Relaxed structures from a DFT study of Mg on In's site at the P core of the 30° Shockley partial in InP (F-43m)

They can include metastable forms and reference structures, such as a clean host or a free molecule. Learned potentials proposed many of the starting structures, and made any amorphous part.

The defect in the dipole's cell (In287MgP288, net moment 1 μB), relaxed in r2SCAN:
576
Lattice="22.3452 -20.4671 0.9988 21.172 20.4671 -0.9253 0 0 16.707" pbc="T T T"
P 13.006 9.786 -0.403
In 27.545 7.226 -0.252
P 27.514 9.778 -0.255
In 15.433 10.628 -0.276
In 29.907 10.651 -0.34
P 15.467 13.193 -0.254
P 17.896 6.39 -0.227
P 25.142 6.375 -0.193
In 20.313 7.228 -0.191
P 20.285 9.783 -0.207
In 22.698 10.63 -0.202
P 22.701 13.183 -0.163
In 17.893 14.041 -0.175
In 25.108 14.039 -0.197
In 25.212 3.822 -0.13
P 17.967 16.6 -0.084
P 25.132 16.586 -0.115
In 20.395 17.469 -0.059
In 15.861 0.445 0.027
In 22.937 0.414 0.028
P 13.533 -0.476 0.122
In 27.993 -2.986 0.242
In 13.539 -3.028 0.284
P 30.527 -7.233 0.395
P 32.972 -3.748 0.377
In 11.173 -6.559 0.479
In 32.947 -6.335 0.488
P 11.223 -4.05 0.487
P 8.736 -7.28 0.622
In 6.345 -2.982 0.727
In 35.415 -2.947 0.842
P 6.436 -0.461 0.917
In 4.115 0.434 0.988
P 42.953 -0.439 1.097
In 40.564 0.427 1.156
P 35.629 -0.405 1.265
P 4.431 2.984 1.256
In 6.901 3.797 1.374
P 6.928 6.371 1.434
In 35.945 3.904 1.514
P 9.945 -0.598 1.576
P 35.974 6.448 1.555
In 9.359 7.198 1.624
P 11.89 2.916 1.729
P 33.536 3.137 1.707
In 31.144 7.293 1.703
P 31.132 9.834 1.73
In 11.794 10.665 1.666
In 14.288 3.821 1.845
P 14.246 6.383 1.765
P 28.762 6.39 1.831
P 16.655 9.788 1.823
In 26.313 10.635 1.841
In 28.814 3.835 1.895
P 21.525 6.378 1.905
In 16.666 7.228 1.851
In 23.934 7.227 1.896
P 23.906 9.781 1.884
In 19.075 10.634 1.88
P 19.095 13.193 1.917
P 26.311 13.187 1.876
In 21.511 14.048 1.934
P 31.287 -0.454 2.027
P 19.183 2.977 1.955
P 26.423 2.969 1.962
In 21.593 3.823 1.972
P 21.572 16.604 2.026
In 23.988 17.477 2
P 24.175 -0.443 2.114
In 12.215 0.383 2.115
In 19.344 0.427 2.136
In 26.569 0.417 2.081
P 16.945 -0.424 2.182
P 19.534 -17.482 2.293
In 21.948 -16.621 2.251
P 22.01 -14.062 2.337
In 24.432 -13.217 2.348
In 21.995 -6.393 2.34
P 21.928 -3.837 2.263
In 17.095 -2.977 2.296
In 24.339 -2.995 2.274
In 33.531 0.668 2.264
In 17.209 -13.185 2.396
P 24.448 -10.655 2.375
P 17.204 -10.634 2.424
In 19.614 -9.791 2.376
In 26.87 -9.812 2.422
P 19.583 -7.236 2.356
P 26.857 -7.25 2.389
In 14.748 -6.396 2.443
P 14.703 -3.842 2.402
P 29.234 -3.839 2.363
In 9.951 -3.042 2.445
In 31.656 -2.972 2.41
In 29.278 -6.402 2.464
P 31.728 -10.688 2.564
In 12.375 -9.81 2.564
P 12.355 -7.264 2.604
P 34.164 -7.222 2.603
In 7.536 -6.406 2.718
In 36.599 -6.407 2.824
P 7.555 -3.867 2.777
Mg 7.846 0.422 2.822
P 36.661 -3.843 2.911
In 39.111 -3.013 3.012
P 2.981 -0.434 3.099
P 39.37 -0.462 3.231
In 0.599 0.433 3.155
In 36.997 0.392 3.326
P 8.152 2.888 3.436
P 37.11 2.967 3.564
In 10.554 3.734 3.739
P 10.595 6.322 3.731
In 34.777 7.278 3.661
In 32.361 4 3.81
P 32.347 6.521 3.796
In 13.003 7.217 3.835
P 13.01 9.793 3.774
In 29.926 10.665 3.831
In 27.553 7.243 3.921
P 27.526 9.795 3.92
In 15.434 10.638 3.901
P 15.459 13.203 3.926
P 15.523 2.973 3.97
P 30.027 2.975 3.973
In 17.947 3.817 4.027
In 25.213 3.826 4.044
P 17.887 6.376 3.952
P 25.152 6.38 3.982
In 20.305 7.224 3.987
P 20.288 9.782 3.969
In 22.701 10.637 3.974
P 22.718 13.194 4.011
In 17.886 14.042 4.007
In 25.129 14.06 3.976
In 30.102 0.404 4.132
P 22.815 2.97 4.067
P 17.948 16.6 4.108
P 25.196 16.615 4.06
In 20.373 17.465 4.122
P 27.728 -0.456 4.207
P 20.584 -0.437 4.209
In 15.646 0.427 4.229
In 22.976 0.419 4.196
P 23.138 -17.476 4.336
In 25.571 -16.63 4.344
In 20.717 -2.989 4.346
In 18.335 -16.621 4.392
P 25.636 -14.065 4.438
In 20.806 -13.207 4.43
P 23.208 -7.244 4.436
In 18.377 -6.391 4.447
P 18.316 -3.838 4.376
P 25.563 -3.849 4.381
In 27.981 -3.001 4.426
P 13.211 -0.431 4.354
P 18.394 -14.061 4.471
In 28.063 -13.218 4.508
P 28.092 -10.651 4.522
P 20.815 -10.648 4.462
In 16.004 -9.793 4.523
In 23.232 -9.803 4.459
P 15.974 -7.244 4.513
In 25.627 -6.406 4.466
In 13.462 -2.979 4.468
P 13.603 -10.65 4.618
In 30.519 -9.805 4.633
P 30.531 -7.227 4.572
P 32.987 -3.743 4.553
In 11.107 -6.339 4.66
In 32.951 -6.332 4.664
P 11.043 -3.752 4.664
P 8.732 -7.254 4.793
In 6.432 -2.945 4.913
In 35.451 -2.988 5.007
P 6.731 -0.409 4.984
In 4.315 0.417 5.147
In 33.566 0.661 5.203
P 42.883 -0.442 5.286
P 35.81 -0.468 5.438
In 40.501 0.431 5.363
P 4.457 2.982 5.421
In 6.908 3.822 5.457
P 6.932 6.388 5.601
In 35.965 3.905 5.666
P 35.98 6.448 5.736
In 9.364 7.203 5.787
In 11.795 10.669 5.842
P 11.834 2.894 5.918
P 33.568 3.114 5.859
P 14.231 6.361 5.946
In 31.138 7.303 5.905
P 31.13 9.842 5.912
In 14.261 3.793 6.032
In 28.806 3.841 6.042
P 28.757 6.395 6.005
In 16.655 7.215 6.027
P 16.65 9.778 5.996
In 26.31 10.627 6.016
P 19.189 2.976 6.128
P 26.417 2.969 6.138
In 21.598 3.822 6.146
P 21.526 6.377 6.08
In 23.936 7.224 6.069
P 23.903 9.778 6.059
In 19.072 10.627 6.055
P 19.097 13.186 6.089
P 26.3 13.177 6.057
In 21.513 14.046 6.104
P 31.455 -0.394 6.198
P 21.576 16.603 6.191
In 23.989 17.483 6.152
P 16.964 -0.435 6.274
P 24.155 -0.446 6.309
In 19.357 0.425 6.268
In 26.543 0.417 6.288
In 21.935 -16.617 6.428
P 21.925 -3.84 6.449
In 17.096 -2.986 6.45
P 19.519 -17.479 6.472
P 22.005 -14.058 6.513
In 24.425 -13.206 6.521
P 19.582 -7.236 6.54
In 21.994 -6.395 6.522
P 14.705 -3.855 6.524
P 29.256 -3.82 6.537
In 24.336 -2.997 6.455
In 17.214 -13.184 6.572
P 17.205 -10.633 6.608
P 24.448 -10.645 6.55
In 19.615 -9.791 6.556
In 26.871 -9.803 6.601
P 26.865 -7.239 6.566
In 14.755 -6.407 6.599
In 29.289 -6.387 6.641
In 31.678 -2.93 6.58
In 12.086 0.408 6.551
P 31.73 -10.684 6.74
In 12.374 -9.814 6.697
P 12.356 -7.269 6.686
P 34.163 -7.22 6.781
In 7.528 -6.441 6.901
In 9.922 -3.091 6.902
In 36.596 -6.403 7.012
P 7.525 -3.901 6.991
P 36.647 -3.839 7.116
In 39.091 -2.994 7.2
P 2.994 -0.423 7.193
In 7.641 0.429 7.216
In 0.608 0.437 7.279
P 39.294 -0.438 7.444
In 36.908 0.467 7.574
P 8.082 2.953 7.593
P 9.915 -0.62 7.736
P 37.1 3.015 7.753
In 34.764 7.289 7.836
In 10.547 3.732 7.94
P 10.573 6.317 7.909
In 32.36 3.904 7.961
P 32.357 6.454 7.963
In 12.992 7.21 8.011
P 13.006 9.787 7.95
In 29.908 10.648 8.011
P 15.553 2.977 8.141
P 29.999 3.002 8.14
P 17.895 6.388 8.127
In 27.545 7.225 8.102
P 20.286 9.783 8.147
P 27.514 9.777 8.098
In 15.433 10.628 8.076
P 15.467 13.193 8.1
In 30.184 0.461 8.245
P 22.81 2.967 8.247
In 17.964 3.836 8.198
In 25.212 3.821 8.223
P 25.142 6.375 8.16
In 20.312 7.228 8.163
In 22.699 10.631 8.151
P 22.701 13.186 8.19
In 17.893 14.041 8.178
In 25.108 14.04 8.154
P 25.131 16.593 8.237
P 17.965 16.601 8.27
In 20.392 17.47 8.294
P 20.535 -0.433 8.392
P 27.796 -0.437 8.362
In 15.851 0.442 8.381
In 22.937 0.414 8.38
P 23.142 -17.474 8.503
In 25.573 -16.619 8.498
In 20.699 -2.985 8.523
P 13.514 -0.478 8.478
In 18.339 -16.614 8.577
P 25.634 -14.058 8.607
In 20.808 -13.205 8.609
P 20.821 -10.646 8.64
In 23.236 -9.801 8.638
P 23.216 -7.242 8.613
In 18.363 -6.388 8.625
In 25.634 -6.399 8.642
P 18.294 -3.832 8.554
P 25.577 -3.84 8.557
In 13.544 -3.032 8.637
In 27.994 -2.986 8.596
P 18.396 -14.056 8.65
In 28.063 -13.221 8.679
P 28.091 -10.654 8.7
In 15.988 -9.791 8.7
P 15.955 -7.236 8.693
P 32.972 -3.747 8.732
P 13.576 -10.626 8.793
In 30.518 -9.808 8.809
P 30.528 -7.23 8.75
In 11.176 -6.562 8.829
In 32.947 -6.333 8.842
P 11.224 -4.049 8.833
P 8.737 -7.282 8.97
In 6.351 -3.003 9.089
In 35.415 -2.946 9.195
P 6.392 -0.444 9.245
In 4.059 0.463 9.35
P 42.948 -0.438 9.451
In 40.559 0.427 9.51
P 35.628 -0.403 9.617
P 4.408 3 9.606
In 6.864 3.825 9.668
P 6.921 6.386 9.785
In 35.944 3.903 9.867
P 35.973 6.447 9.908
P 9.97 -0.637 9.98
In 9.36 7.197 9.973
In 11.794 10.664 10.02
P 11.889 2.92 10.072
P 33.535 3.137 10.06
P 14.243 6.381 10.118
In 31.144 7.29 10.056
P 31.133 9.831 10.082
In 14.297 3.822 10.197
In 28.815 3.834 10.249
P 28.762 6.389 10.184
In 16.666 7.227 10.205
In 23.934 7.225 10.25
P 16.653 9.787 10.176
P 23.905 9.78 10.237
In 19.074 10.633 10.233
In 26.312 10.631 10.194
P 26.307 13.183 10.228
P 19.183 2.976 10.308
P 26.423 2.969 10.316
In 21.593 3.822 10.325
P 21.524 6.377 10.259
P 19.093 13.192 10.27
In 21.509 14.046 10.288
P 31.286 -0.454 10.379
In 26.57 0.416 10.434
P 21.568 16.603 10.379
In 23.983 17.47 10.353
P 16.947 -0.427 10.531
P 24.175 -0.444 10.467
In 12.24 0.407 10.486
In 19.345 0.426 10.486
P 19.531 -17.481 10.647
In 21.944 -16.619 10.603
P 21.928 -3.838 10.616
In 17.1 -2.98 10.647
In 24.339 -2.995 10.627
In 33.53 0.668 10.621
P 22.008 -14.06 10.691
In 17.209 -13.186 10.748
In 24.427 -13.214 10.7
P 24.446 -10.652 10.73
In 19.614 -9.791 10.728
P 19.584 -7.236 10.709
P 26.856 -7.247 10.744
In 21.995 -6.394 10.694
P 29.233 -3.839 10.717
P 17.204 -10.635 10.777
In 26.867 -9.809 10.779
In 14.753 -6.402 10.794
In 29.278 -6.401 10.819
P 14.709 -3.848 10.751
In 9.962 -3.103 10.819
In 31.656 -2.971 10.764
P 31.727 -10.69 10.919
In 12.377 -9.816 10.914
P 12.359 -7.27 10.952
P 34.163 -7.224 10.957
In 7.536 -6.434 11.069
P 7.56 -3.887 11.128
In 36.598 -6.408 11.178
In 7.822 0.427 11.168
P 36.659 -3.844 11.265
In 39.109 -3.013 11.366
P 2.966 -0.438 11.458
In 0.581 0.434 11.514
P 39.367 -0.462 11.585
In 36.994 0.392 11.68
P 8.135 2.928 11.746
P 37.108 2.967 11.918
In 34.777 7.277 12.015
In 10.594 3.717 12.106
P 10.584 6.306 12.085
P 13.006 9.784 12.128
In 32.362 4 12.164
P 32.346 6.52 12.15
In 12.998 7.207 12.19
In 29.927 10.657 12.184
P 15.526 2.971 12.323
P 30.027 2.975 12.326
P 17.887 6.375 12.305
P 25.152 6.379 12.335
In 20.305 7.223 12.341
In 27.553 7.241 12.275
P 20.287 9.781 12.322
P 27.525 9.792 12.273
In 15.43 10.633 12.255
In 22.701 10.635 12.329
P 15.456 13.199 12.279
In 25.128 14.055 12.332
P 22.815 2.97 12.421
In 17.95 3.817 12.381
In 25.214 3.825 12.397
P 22.717 13.193 12.365
In 17.883 14.039 12.361
P 25.193 16.613 12.413
In 22.977 0.419 12.548
In 30.102 0.403 12.485
P 17.945 16.598 12.461
In 20.369 17.463 12.477
P 27.728 -0.456 12.561
P 20.586 -0.437 12.56
In 15.66 0.424 12.583
P 23.132 -17.475 12.691
In 18.334 -16.62 12.747
In 25.56 -16.619 12.703
P 18.318 -3.839 12.73
P 25.562 -3.848 12.736
In 20.718 -2.989 12.699
P 13.227 -0.439 12.707
P 18.392 -14.06 12.825
P 25.63 -14.059 12.794
In 20.804 -13.207 12.785
P 20.814 -10.647 12.817
In 23.23 -9.803 12.815
P 23.207 -7.244 12.791
In 18.378 -6.392 12.8
In 25.626 -6.406 12.821
In 13.476 -2.989 12.819
In 27.98 -3.001 12.78
In 28.058 -13.219 12.867
P 28.09 -10.653 12.878
In 16.004 -9.795 12.876
P 15.975 -7.246 12.867
P 30.53 -7.229 12.926
P 32.986 -3.744 12.907
P 13.603 -10.652 12.971
In 30.518 -9.807 12.988
In 11.116 -6.362 13.015
In 32.95 -6.333 13.018
P 11.062 -3.778 13.024
P 8.735 -7.262 13.147
In 6.44 -2.996 13.262
In 35.45 -2.988 13.361
P 6.736 -0.441 13.355
In 4.294 0.419 13.496
P 42.877 -0.444 13.645
In 33.566 0.661 13.554
In 40.496 0.432 13.718
P 35.81 -0.469 13.793
P 4.45 2.976 13.773
In 6.895 3.801 13.845
P 6.935 6.37 13.95
In 35.964 3.906 14.021
P 35.979 6.449 14.091
In 9.366 7.194 14.148
P 33.568 3.113 14.213
In 11.794 10.665 14.197
P 11.844 2.883 14.281
P 14.23 6.359 14.301
In 31.138 7.302 14.26
P 16.649 9.778 14.35
P 31.129 9.841 14.268
In 14.269 3.791 14.388
In 28.806 3.84 14.396
P 21.527 6.377 14.433
P 28.757 6.394 14.359
In 16.654 7.215 14.38
In 23.936 7.223 14.422
P 23.903 9.777 14.413
In 19.071 10.626 14.408
In 26.31 10.625 14.37
P 19.096 13.185 14.442
P 26.301 13.174 14.412
P 19.19 2.976 14.482
P 26.417 2.969 14.492
In 21.599 3.822 14.5
In 21.512 14.045 14.46
P 21.576 16.602 14.543
In 23.99 17.479 14.513
P 16.973 -0.435 14.629
P 31.455 -0.394 14.552
In 19.363 0.426 14.62
In 26.543 0.417 14.641
P 24.154 -0.445 14.663
P 19.518 -17.478 14.827
In 21.935 -16.616 14.787
P 21.924 -3.839 14.804
In 17.098 -2.986 14.805
In 24.335 -2.996 14.81
P 22.004 -14.057 14.868
In 17.213 -13.184 14.927
In 24.423 -13.206 14.882
P 24.448 -10.646 14.906
In 19.614 -9.79 14.911
P 19.581 -7.235 14.895
P 26.865 -7.241 14.92
In 21.993 -6.394 14.876
P 14.709 -3.856 14.882
P 29.256 -3.821 14.89
In 31.678 -2.929 14.933
In 12.1 0.389 14.899
P 17.204 -10.632 14.963
In 26.871 -9.806 14.959
P 12.36 -7.275 15.047
In 14.756 -6.408 14.954
In 29.288 -6.388 14.994
P 31.729 -10.692 15.094
In 12.375 -9.819 15.053
P 34.161 -7.223 15.135
In 7.53 -6.448 15.257
P 7.533 -3.911 15.348
In 9.934 -3.106 15.252
In 36.595 -6.406 15.366
P 36.646 -3.841 15.47
P 2.998 -0.429 15.546
In 39.09 -2.996 15.554
In 0.613 0.435 15.631
In 7.668 0.419 15.614
P 39.293 -0.439 15.8
In 36.908 0.467 15.928
P 9.945 -0.638 16.047
P 8.092 2.948 15.96
P 37.1 3.015 16.107
In 34.764 7.29 16.191
In 10.56 3.724 16.307
In 32.36 3.904 16.315
P 10.575 6.313 16.266
P 32.357 6.454 16.318
In 12.992 7.209 16.367
P 15.556 2.979 16.498
P 29.999 3.002 16.494
In 30.185 0.461 16.598
P 22.81 2.967 16.601
In 17.965 3.837 16.553
P 20.535 -0.432 16.748
P 27.796 -0.436 16.716
P 23.147 -17.476 16.858
In 18.339 -16.614 16.932
In 25.582 -16.629 16.873
P 18.293 -3.831 16.911
P 25.576 -3.84 16.91
In 20.698 -2.984 16.878
P 18.396 -14.056 17.005
P 25.638 -14.066 16.96
In 20.808 -13.204 16.965
In 28.07 -13.238 17.039
P 20.82 -10.646 16.994
In 23.236 -9.801 16.993
P 23.216 -7.242 16.967
In 18.361 -6.386 16.98
In 25.634 -6.399 16.995
P 28.093 -10.665 17.051
In 15.986 -9.789 17.056
P 15.954 -7.235 17.05
P 13.575 -10.625 17.151
In 30.517 -9.811 17.163
